First-principles data

Q: What does harmonic transition-state theory on rev-vdW-DF2 give for the elementary step CHCHCHCHCHCCHCH* → CHCHCCHCH* + CHCHCH* over Al/Cu-terminated η2-CuAl(001) with lattice axes ordered b < c < a (remark: this method missed its lab check on barriers; the surface itself rearranges)?
A: The log10 of the forward rate constant in s⁻¹ (200 °C) is 1.7, the log10 of the forward rate constant in s⁻¹ (300 °C) is 3.7, the log10 of the forward rate constant in s⁻¹ (400 °C) is 5.0 and the log10 of the backward rate constant in s⁻¹ (300 °C, per site at unit coverages) is 1.0.

Q: What does HISS + transition-state theory with a kT/h prefactor give for a Ge dangling bond (backed by two Ge and one Si) near the interface of SiO2 on relaxed Si0.25Ge0.75(001) (0.5 Å into the Si0.25Ge0.75 from interface 2, total charge 0, reaction: Ge-H + H2O → Ge-OH + H2) (remark: one path at one site in one model; not checked against measurements)?
A: The log10 of the zero-point-corrected forward rate per second (at 125 °C) is -12.8 and the log10 of the zero-point-corrected forward rate per second (at 400 °C) is -2.1.

Task: estimate the DFT (PBEsol) result for the band of the Si-O stretch of OH bonded to Si (mixed with the motion of the slab's own bonds; the lower in wavenumber of 2 such; 2 modes per cell) at the reacting site after the step O-H* + SiMe3(NEt2) → O-SiMe2(NEt2)* + CH4 on SiO₂(101) (α-cristobalite, 4.9 single silanols/nm²) (in-plane cell area of 1.6 nm²) (remark: not checked against measurements; the product may have lower forms).
Answer: infrared intensity (per cell, field normal to the surface) 100 km/mol

Task: estimate the r2SCAN meta-GGA result for a pair made of B substituting for Si and vanadium substituting for Si in 4H-CSi [No. 186] (most stable geometry for each charge state) (remark: the pair may not be bound; not checked against measurements).
Answer: transition level above valence band (-1/-2) 2.23 eV, pressure coefficient of the transition level's height above the valence band (-1/-2) 16 meV/GPa and pressure coefficient of the transition level's depth below the conduction band (-1/-2) -13 meV/GPa

Q: What does r2SCAN on HSE06 geometries give for Au substituting for Al in AlN (charge +1, spin 3/2, about C3v symmetry, nucleus: Au with 4 N at 2.11 to 2.12 Å, part of the defect and with the most spin) (remark: transition-metal guests' couplings missed their lab check; the orbital term is left out, and may be large)?
A: The isotropic ¹⁹⁷Au hyperfine coupling a is -109 MHz and the axial ¹⁹⁷Au hyperfine coupling b (A∥ = a + 2b) is -0.39 MHz.

Q: What does rev-vdW-DF2 give for the reaction W((CH3)3CN)2(N(CH3)2)2* → W((CH3)3CN)2(CH3NCH2)(N(CH3)2)* + H* on Si-terminated tetragonal WSi2(112) (remark: this method puts whole depositions too far uphill)?
A: The reaction energy (each species adsorbed separately) is -0.06 eV.

Q: What does r2SCAN+rVV10 give for the reaction O-InCl2* + H2O → O-InCl(OH)* + HCl (co-reactant's ligand exchange; following O-H* + InCl3 → O-InCl2* + HCl; the grafted In is bonded to one O and one OH of the surface) on hydroxylated rutile SnO2(110), with 4.7 terminal OH and 4.7 bridging OH per nm² (1.29 nm² cell) (remark: this method missed its lab check on barriers; other bonds change too; sensitive to the slab's thickness)?
A: The overall barrier (largest rise from any state to a later one, desorption included) is 1.59 eV.

Task: estimate the r2SCAN meta-GGA result for Bi diffusing by the vacancy mechanism in Al₂Au [No. 225] (Al sublattice, paired with V_Al, rich limits at the elemental references or the onset of spontaneous vacancy formation, other compounds not considered) (remark: this method missed its lab check; an upper bound; diffusion in real samples may be far faster).
Answer: activation energy of diffusion with equilibrium vacancies (Au-rich) 1.70 eV and activation energy of diffusion with equilibrium vacancies (Al-rich) 2.42 eV

Q: What does harmonic transition-state theory on rev-vdW-DF2 give for the reaction NiCl2* → NiCl* + Cl* on Al/Ni-terminated NiAl(110) precovered with 5.3 C2H5 per nm² (0.94 nm² cell) (remark: this method missed its lab check on clean surfaces' barriers; the layer rearranges into a lower form than its reference; the layer has a lower arrangement that the search missed; the saddle has no imaginary mode on a rigid slab; counts from the reactant's rearranged layer; the top may be too high, as its layer is in a higher form than the reactant's)?
A: The log10 of the forward rate constant in s⁻¹ (200 °C) is 8.9, the log10 of the forward rate constant in s⁻¹ (300 °C) is 9.6 and the log10 of the forward rate constant in s⁻¹ (400 °C) is 10.1.

Q: What does HSE06-D3(BJ)//r2SCAN+rVV10 with a CCSD(T) cluster correction give for the etch step (*Si)(*SiH)2SiH + H2O(g) + H2O(g) → (*SiH)2SiH(OH) + *SiH + H2O(g) (H2O breaking the Si-Si back bond, with a second H2O as the proton's relay) on Si(110), with one H on each top Si atom (1.25 nm² cell) (remark: r2SCAN+rVV10 missed its lab check on barriers; a higher saddle may lie on the way; a lower path may exist; the saddle covers only a later part of the step; the saddle covers only part of the step)?
A: The reverse barrier (from the adsorbed products) is 1.97 eV.

Task: estimate the HISS result for an O vacancy with added NH near the interface of monoclinic HfO2(001) on amorphous SiO2 (2.0 Å into the amorphous SiO2 from interface 1) (remark: one site in one model; shallow levels aren't counted; includes a wider rearrangement of the stack; a more oxidized form may be more stable).
Answer: stable charge with the Fermi level at the VBM of monoclinic HfO2 4 e and stable charge with the Fermi level at the CBM of monoclinic HfO2 0.00 e

Task: estimate the ωB97M-V//ωB97X-D3(BJ) result for the gas-phase dissociation V(NtBu)F3⁻ → VF3 + NtBu⁻ (remark: not checked against measurements).
Answer: dissociation energy at 0 K 5.29 eV

Task: estimate the LAK with a full core hole on r2SCAN geometries result for an O atom (neighbours Ga at 1.86 Å (which has 5 O), Ga at 1.87 Å (5 O), Ga at 1.94 Å (5 O); 2.64 Å from the defect) at an O vacancy (charge 0; the missing O was bonded to 1 In, 1 Ga and 1 Zn; nearest metals In at 2.3 Å, Zn at 2.3 Å, Ga at 2.6 Å, Ga at 2.6 Å and Zn at 3.2 Å) in a-InGaZnO (In:Ga:Zn = 1:4:1) (remark: such values missed their lab check; a learned potential made the glass; it may ionize in a larger cell; includes a lasting rearrangement of the glass).
Answer: shift of the onset of the O K-edge absorption (relative to the same atom without the defect) -0.27 eV and shift of the centroid of the O K-edge absorption (relative to the same atom without the defect) 0.34 eV

Q: What does r2SCAN with HSE06 band edges give for Sn substituting for Mg in Al₂MgO₄ spinel (growth conditions chosen to minimise the dopant's formation energy, chemical potentials of 0 eV (Sn) and -3.44 eV (Mg) referenced to the elements) (remark: not checked against measurements)?
A: The formation energy with Fermi level at valence band top (charge +2) is -5.43 eV, the formation energy with Fermi level at valence band top (charge +1) is -1.38 eV, the formation energy with Fermi level at valence band top (charge 0) is 3.23 eV and the formation energy with Fermi level in mid gap is 1.75 eV.

Q: What does HSE06 ΔSCF on r2SCAN+rVV10 geometries give for a surface Hf atom (bonded to 5 O and N, and to N of the adsorbate; 1.2 Å below the adsorbate-free surface's top heavy atom) beside intact adsorbed pyridine on aminated monoclinic HfO2(001), with 3.8 bridging NH2 and 3.8 bridging OH per nm² (coverage 0.95 per nm²) (remark: its lab check passed, but had no case like this; the surface is metastable, as it has a lower form; its calibration, in a metal, may not carry over; less sure for a transition metal in a compound)?
A: The core-level Hf 4f7/2 binding energy (from the vacuum level of the adsorbate-free surface, calibrated to one measured line) is 20.66 eV.

Task: estimate the r2SCAN on r2SCAN+rVV10 geometries result for a C atom (in C5H7O2; bonded to H and 2 C) of reacted acetylacetone (enol) (split into C5H7O2 (on Y) and H (on O)) on fluorinated bixbyite Y₂O₃(111) at a bridging F coverage of 3.1 nm⁻² (surface concentration Γ = 0.52 nm⁻²) (remark: other products may be lower).
Answer: Bader charge of C (ground state) -0.05 e, Bader charge of C (with the core hole, counting its charge) -1.25 e and adsorbate's gain of Bader electrons with the core hole (which overstates the charge transfer) 0.13

Task: estimate the HISS result for Na at a substitutional site in C [No. 227] (spin magnetic moments of 2 and 1 μB in charge states -1 and -2, respectively) (remark: the spin is unsure; such values missed their lab check).
Answer: relaxation energy (charge -1, from the geometry of charge -2) 0.17 eV, Huang Rhys factor (charge -1, from the geometry of charge -2) 4.1, effective phonon energy (charge -1, along the -1/-2 configuration coordinate) 40 meV, relaxation energy (charge -2, from the geometry of charge -1) 0.16 eV, Huang Rhys factor (charge -2, from the geometry of charge -1) 4.3 and effective phonon energy (charge -2, along the -1/-2 configuration coordinate) 38 meV

Task: estimate the RPBE on r2SCAN+rVV10 geometries result for a shorted capacitor of wurtzite Al0.67Sc0.33N (0001) between Ti-ended TiN(111) electrodes (8 cation planes thick, ordered alloy with zigzag chains of the rarer cation, rock-salt TiN strained to fit the film, single domain, with Ga in place of all the outermost cations at its top interface, at the top electrode) (remark: the same calculation in r2SCAN+rVV10 missed its lab check; the electrode is strained by up to 5.6%; an interface reacted; carriers spilled into the film in r2SCAN+rVV10, so barriers and fields reflect a pinned band edge, not the interface; includes any change in the interface's bonding).
Answer: change in the electron barrier on polarization switching (pointing away from the electrode minus toward it) -1.24 eV

Q: What does r2SCAN meta-GGA give for Ga on Al's site next to Y on Al's site in α-Al2O3 [R-3c] (charge -2, atom: O with 2 Al at 1.74 to 1.75 Å and 1 Y at 2.15 Å, 2.1 Å from the defect)?
A: The Bader charge of O (ground state) is -1.60 e and the change in the Bader charge of O (from the perfect crystal) is 0.08 e.

Q: What does RPBE give for diffusion of the interstitial C along the coincidence interface of Si-terminated CoSi2(111) with β-Si3N4(0001) (lattices matched 4:1 by surface cells, in-plane rotation 0°, Si₃N₄ lattice strained to fit by -1.2% and -1.2%) (remark: the same calculation in r2SCAN missed its lab check; an idealized interface; depends on the coverage, as the cell is narrow)?
A: The migration barrier (along [-101]) is 1.46 eV and the migration barrier (along [1-21]) is 1.46 eV.

Q: What does rev-vdW-DF2 give for *CH₂NH₂ → *CH₂NH + *H over Pt(111) (remark: not checked against measurements)?
A: The reaction energy (each species adsorbed separately) is 0.39 eV.

Q: What does transition-state theory on rev-vdW-DF2//r2SCAN+rVV10 give for the etch step (*Ge)2(*GeBr)GeBr + HCl(g) → (*Ge)2GeBrCl + *GeHBr (HCl breaking the Ge-Ge dimer bond) on (100) germanium with a 2×1 dimer reconstruction and every dimer atom singly Br-terminated (simulation cell of 1.28 nm²) (remark: r2SCAN+rVV10 missed its lab check on barriers)?
A: The log10 of the rate of crossing the barrier in s⁻¹ (from the gas at 1 Torr, per free site, 25 °C) is -22.0, the log10 of the rate of crossing the barrier in s⁻¹ (from the gas at 1 Torr, per free site, 250 °C) is -11.3, the log10 of the rate of crossing the barrier in s⁻¹ (from the gas at 1 Torr, per free site, 600 °C) is -5.4, the log10 of the rate constant of crossing the barrier in s⁻¹ (from the adsorbed state, 25 °C) is -16.0 and the log10 of the rate constant of crossing the barrier in s⁻¹ (from the adsorbed state, 250 °C) is -4.3.

Q: What does DD-RSH-CAM give for Bi substituting for Sc in ordered Sc₀.₁₂₅Al₀.₈₇₅N [No. 8] (alloy with ordered site occupancies)?
A: The emission width at 300 K (electron capture at charge +2) is 0.66 eV.

Q: What does DD-r2SCAN give for Cr substituting for Ga in GaSb (most stable geometry for each charge state) (remark: not checked against measurements)?
A: The lowest principal value of the elastic dipole (positive if it expands the crystal) (charge 0) is -1.7 eV, the middle principal value of the elastic dipole (positive if it expands the crystal) (charge 0) is -0.9 eV and the highest principal value of the elastic dipole (positive if it expands the crystal) (charge 0) is 5.1 eV.

Task: estimate the PBEsol on rescaled r2SCAN geometries result for a single Br atom inserted into amorphous Ru₅₀Ta₅₀ (average over simulation cells, zero-point energy not included) (remark: not checked against measurements; the chain of hops may not join up in DFT; for H in metallic glasses such barriers are mostly above the measured ones; a learned potential made the glass).
Answer: activation energy of permeation (per atom, from Br2 gas) 3.80 eV

Task: estimate the ωB97M-V//ωB97X-D3(BJ) result for the gas-phase dissociative electron attachment e⁻ + MoCl5(py) → MoCl5⁻ + pyridine (py: pyridine) (remark: not checked against measurements; far from the other functionals).
Answer: thermochemical threshold energy at 0 K -3.29 eV

Q: What does LAK on r2SCAN geometries give for a Ga atom (neighbours O at 1.82, 1.84 and 1.96 Å; nearest metal Zn at 2.72 Å; 1.62 Å from the defect) with the most spin in its sphere at an O vacancy with one H 2.3 Å away (charge 0; as H on metal; the missing O was bonded to 1 Ga and 2 Zn; the metals nearest to the vacant site are Ga at 1.6 Å, Zn at 2.0 Å, Zn at 2.7 Å, Ga at 3.0 Å and Ga at 3.7 Å) in reduced-density amorphous InGaZnO₄ (ρ = 5.53 g cm⁻³) (remark: not checked against measurements; a learned potential made the glass; the structure isn't a minimum in HSE06; it may ionize in a larger cell; the isotropic part lacks core polarization; this form is never the stable one in HSE06)?
A: The isotropic ⁶⁹Ga hyperfine coupling is 2540 MHz, the principal ⁶⁹Ga hyperfine value (smallest in size) is 2466 MHz, the principal ⁶⁹Ga hyperfine value (middle in size) is 2467 MHz and the principal ⁶⁹Ga hyperfine value (largest in size) is 2685 MHz.

Q: What does RPBE//rev-vdW-DF2 give for the reaction Ti(CH3CH(CH3)O)4(g) + NH3(g) → TiN(s) + 3 CH3C(CH3)O(g) + CH3CH2CH3(g) + 3/2 H2(g) + H2O(g) (remark: this method missed its lab check, putting depositions too far uphill)?
A: The electronic reaction energy is 2.15 eV, the reaction free energy with each gas at 1 bar (200 °C) is -1.75 eV, the reaction free energy with each gas at 1 bar (300 °C) is -2.43 eV and the reaction free energy with each gas at 1 bar (400 °C) is -3.11 eV.

Task: estimate the r2SCAN+rVV10 result for a free-standing fluorite (Fm-3m) CeO₂(100) slab with 6 cation layers (both in-plane lattice parameters strained by +2%, bare faces) (remark: not checked against measurements).
Answer: mean bond length of O bound to 2 cations (at the surface) 2.20 Å, mean Bader charge of O bound to 2 cations (at the surface) -1.12 e, mean bond length of O bound to 4 cations (at the surface) 2.39 Å and mean Bader charge of O bound to 4 cations (at the surface) -1.23 e

Task: estimate the G0W0@ωB97X-D3(BJ)//ωB97X-D3(BJ) result for gaseous Ni(iPr-amd) (name: (N,N'-diisopropylacetamidinato)nickel) (remark: not checked against measurements).
Answer: binding energy of occupied level 1 (counted from the highest, with levels of like energy grouped) 6.5 eV, binding energy of occupied level 2 (counted from the highest, with levels of like energy grouped) 6.6 eV, binding energy of occupied level 3 (counted from the highest, with levels of like energy grouped) 6.9 eV, binding energy of occupied level 4 (counted from the highest, with levels of like energy grouped) 7.2 eV, binding energy of occupied level 5 (counted from the highest, with levels of like energy grouped) 7.7 eV and binding energy of occupied level 6 (counted from the highest, with levels of like energy grouped) 7.7 eV

Task: estimate the HSE06 on r2SCAN geometries result for an O atom (bonded to 1 In, 1 Ga and 2 Zn; 2.54 Å from the defect) at an O vacancy (charge +2; the missing O was bonded to 2 In and 2 Zn; nearest metals In at 2.2 Å, Zn at 2.5 Å, Zn at 2.5 Å, Zn at 2.9 Å and Zn at 3.2 Å) in amorphous In-Ga-Zn oxide (In:Ga:Zn = 5:1:6) (remark: such values missed their lab check; a learned potential made the glass; includes a lasting rearrangement of the glass).
Answer: quadrupole coupling C_Q of ¹⁷O -3.02 MHz

Q: What does r2SCAN meta-GGA give for the V_Ta–Cl complex in NTa [No. 187] (Cl coordinated by 6 N and 7 Ta)?
A: The vibrational energy ħω of Cl in the fixed host (lowest of three modes) is 31 meV, the vibrational energy ħω of Cl in the fixed host (middle of three modes) is 31 meV and the vibrational energy ħω of Cl in the fixed host (highest of three modes) is 44 meV.